We ran DFT-r2SCAN on a (0001)-oriented surface of D019 InTi₃ (7.1 Å film) and found that its vacuum work function is 4.23 eV. We ran revPBE on a (110)-oriented surface of CsRb₃ in Fm3̄m (8.0 Å film) and found that its vacuum work function is 1.87 eV. When a (010)-oriented surface of CoNiSi₂ in Pmn2₁ (10.3 Å film) is calculated with WC, the vacuum work function is 4.83 eV. When a (100) surface slab of Co₂FeNi₂ (about 11 Å thick (on the ordered crystal's own axes)) is calculated with DFT-PBEsol, the vacuum work function is 4.74 eV. When a (0001)-oriented surface of Nb₃Te₄ in P6₃/m (7.3 Å film) is calculated with DFT-r2SCAN, the vacuum work function is 4.48 eV. We ran DFT-PBEsol on the (11-20) surface of L11 NiCu in R-3m (3.7 Å film) and found that its vacuum work function is 4.63 eV. When a free-standing 2D crystal of Cr₂Se₂Te in R3m (3 layers) is calculated with rev-vdW-DF2 (remark: doubtful), the vacuum work function is 5.44 eV. When a (100) surface slab of NbO₄Ti (about 10 Å thick ({110} on the underlying tetragonal axes)) is calculated with DFT-r2SCAN, the vacuum work function is 4.77 eV. When a (112̄0)-oriented surface of InPb in R3̄m (3.5 Å film) is calculated with DFT-PBE, the vacuum work function is 3.83 eV. We ran WC on a (010)-oriented surface of SiTi in Cmmm (6.2 Å film) and found that its vacuum work function is 3.60 eV. We ran DFT-PBEsol on a (100)-oriented surface of NbTaTe₈ in P422 (6.5 Å film) and found that its vacuum work function is 4.63 eV. When a (0001)-oriented surface of AuInSn in R3̄m (22.9 Å film) is calculated with DFT-PBEsol, the vacuum work function is 4.24 eV. We ran revPBE on a (001)-oriented surface of CoGePtSi in P2₁ (16.5 Å film) and found that its vacuum work function is 4.93 eV. When the (101) surface of ZnIn2 in I4/mcm (8.6 Å film) is calculated with DFT-PBE, the vacuum work function is 3.93 eV. When a (112̄0)-oriented surface of C₃Si in R3m (8.5 Å film) is calculated with DFT-PBEsol, the vacuum work function is 4.96 eV. When a (100)-oriented surface of MoNbSi₆W in Fmm2 (4.6 Å film) is calculated with DFT-PBEsol, the vacuum work function is 4.27 eV. We ran DFT-PBEsol on the (110) surface of IrCuAl2 in P4/mmm (6.3 Å film) and found that its vacuum work function is 4.83 eV. We ran DFT-PBE on a (110) surface slab of NaTl (about 8 Å thick) and found that its vacuum work function is 3.13 eV. When a (101)-oriented surface of BeTa₂ in I4/mcm (7.5 Å film) is calculated with DFT-PBEsol, the vacuum work function is 4.13 eV. We ran DFT (LDA) on a (112̄0)-oriented surface of AlTi in P6̄m2 (10.1 Å film) and found that its vacuum work function is 3.66 eV. We ran DFT-PBEsol on a (010)-oriented surface of marcasite NaO₂ (13.9 Å film) and found that its vacuum work function is 4.79 eV. We ran DFT-PBE on a (110)-oriented surface of AlMn₂Zn in P4/mmm (7.7 Å film) and found that its vacuum work function is 4.40 eV. When a (101̄0)-oriented surface of NTa in P6̄2m (7.5 Å film) is calculated with DFT-PBE, the vacuum work function is 4.32 eV. As measured, NTa (phase not stated) has a work function of 4.3 eV (film, approximate, gate metal). When the (111) surface of L12 ScIn3 in Pm-3m (10.3 Å film) is calculated with DFT-PBE, the vacuum work function is 4.10 eV. When a (010)-oriented surface of AgMo in P2₁/m (6.1 Å film) is calculated with DFT-PBEsol, the vacuum work function is 4.59 eV. We ran DFT-PBEsol on a (110)-oriented surface of Si₄TiV in F222 (4.1 Å film) and found that its vacuum work function is 4.05 eV. We ran DFT-PBEsol on a (110)-oriented surface of AlCo₂Nb in P4/mmm (5.9 Å film) and found that its vacuum work function is 4.38 eV. When a (001)-oriented surface of Ca₂CuO₃ in Immm (18.1 Å film) is calculated with LDA+U, the vacuum work function is 3.27 eV. When a (0001) surface slab of Ru (about 9 Å thick, with Pt for the outermost Ru) is calculated with DFT (LDA), the vacuum work function is 5.79 eV. We ran rev-vdW-DF2 on a (010)-oriented surface of Al₆MoTi in C2/m (3.8 Å film) and found that its vacuum work function is 4.48 eV. We ran DFT-r2SCAN on the (11-20) surface of Ru4Co3 in R-3m (5.2 Å film) (remark: doubtful) and found that its vacuum work function is 4.41 eV. When a (110)-oriented surface of Te₈WZr in P422 (9.1 Å film) is calculated with DFT-PBEsol, the vacuum work function is 4.05 eV.